{"formula": "K2SrIn7", "sg": "Cmcm", "xc": "r2SCAN meta-GGA", "formation energy from the elements [eV/atom]": -0.38}
{"formula": "Cu2NiSnO4", "sg": "P2/m", "xc": "r2SCAN+U", "formation energy from the elements [eV/atom]": -1.24}
{"formula": "BaPd", "sg": "Pnma", "xc": "r2SCAN meta-GGA", "formation energy from the elements [eV/atom]": -0.56}
{"formula": "Li2ZnSiS4", "sg": "Pc", "xc": "r2SCAN meta-GGA", "formation energy from the elements [eV/atom]": -1.18}
{"formula": "AgMnF6", "sg": "P4/m", "xc": "r2SCAN+U", "formation energy from the elements [eV/atom]": -2.02}
{"formula": "CdI2-type MgBr2", "sg": "P-3m1", "xc": "r2SCAN+rVV10", "formation energy from the elements [eV/atom]": -1.71, "measured": "formation enthalpy -524.3 kJ/mol, or -1.811 eV/atom (hexagonal, 298 K)"}
{"formula": "Hf4RuPt6Ga6", "sg": "Im-3m", "xc": "r2SCAN meta-GGA", "formation energy from the elements [eV/atom]": -0.90}
{"formula": "UCo4B4", "sg": "P4_2/nmc", "xc": "r2SCAN meta-GGA", "formation energy from the elements [eV/atom]": -0.34}
{"formula": "CaOsO3", "sg": "Pnma", "xc": "r2SCAN meta-GGA", "formation energy from the elements [eV/atom]": -1.96}
{"formula": "LiMgGaH6", "sg": "P42nm", "xc": "r2SCAN meta-GGA", "formation energy from the elements [eV/atom]": -0.10}
{"formula": "Hf2ZrB6", "sg": "P6/mmm", "xc": "r2SCAN meta-GGA", "formation energy from the elements [eV/atom]": -1.07}
{"formula": "RbLiMg2Bi2", "sg": "P4/nmm", "xc": "HSEsol", "formation energy from the elements [eV/atom]": -0.56}
{"formula": "RbPbYF6", "sg": "P-6", "xc": "r2SCAN meta-GGA", "formation energy from the elements [eV/atom]": -3.51}
{"formula": "Cs3LiSn4", "sg": "Cmcm", "xc": "r2SCAN meta-GGA", "formation energy from the elements [eV/atom]": -0.39}
{"formula": "TlZrSe2", "sg": "P63/mmc", "case": "no spin", "xc": "r2SCAN meta-GGA", "formation energy from the elements [eV/atom]": -1.13}
{"formula": "CsCdAlTe3", "sg": "P1", "xc": "r2SCAN meta-GGA", "formation energy from the elements [eV/atom]": -0.79}